Computed values

Ca2MoO4 in Pbca, orthorhombic
functional: HSE
E_form: -2.57 eV atom⁻¹

AgVI3 in R-3, rhombohedral
functional: r2SCAN+U+rVV10
E_form: -0.55 eV atom⁻¹

LiGe3AsTe5 in R3m, rhombohedral
functional: r2SCAN+rVV10
E_form: -0.18 eV atom⁻¹

LiMg6GaO8 in Fm-3m, cubic
functional: r²SCAN
E_form: -2.78 eV atom⁻¹